DFT results

We ran r²SCAN on K2LiCuH4 (space group Fddd, orthorhombic) and found that its energy above hull (E_hull) is 16 meV atom⁻¹, its atomisation energy per atom is 2.34 eV per atom and its density ρ is 1.99 g/cm3.